[r2SCAN+D3(BJ)] BaIn2O4 (I4/mmm): electron effective mass = 0.31 m0
[DFT (PBEsol)] ZrTlAg₃S₄ (P-43m, No. 215), -0.5% biaxial strain in the (001) plane (remark: doubtful): electron effective mass = 0.59 m0
[r2SCAN meta-GGA] H₃GaNF₃ (Aem2, No. 39), +2.25% biaxial strain in the (010) plane: electron effective mass = 0.54 m0
[DFT (PBEsol)] Ba2ZnS3 (Pnma), +1.6% biaxial strain in the (001) plane, other dimensions held: electron effective mass = 0.57 m0
[rVV10] C4H12F4O2S2Ge2 (P-1), at 4.5 GPa: electron effective mass = 1.21 m0
[SG4] orthorhombic SnSe (Pnma, No. 62), +2.25% shear strain between [100] and [001]: electron effective mass = 0.18 m0
[DFT-LDA] SnCdSeTe (P63mc) (remark: doubtful: the gap is so narrow that the bands may be inverted): electron effective mass = 0.27 m0
[HSE06 hybrid DFT] NbAlBa₂O₆ (Fm-3m, No. 225), -1% biaxial strain in the (111) plane (remark: doubtful: the result may have an error that comes from the set-up or the analysis): electron effective mass = 0.95 m0
[vdW-DF-C09] SnNa₂BrI₃ (I4mm, No. 107), at 3 GPa: electron effective mass = 0.08 m0
[HSE06 hybrid DFT] alpha-MoNiO₄ (C2/m, No. 12), +2.4% biaxial strain in the (100) plane (remark: doubtful): electron effective mass = 1.59 m0
[DFT (PBEsol)] Cu3AgTiTe4 (I222), -1.6% biaxial strain in the (001) plane: electron effective mass = 0.79 m0
[DFT (PBEsol)] Sr₃Ge₂O₇ (I4/mmm, No. 139), -3% uniaxial strain along [110]: electron effective mass = 0.36 m0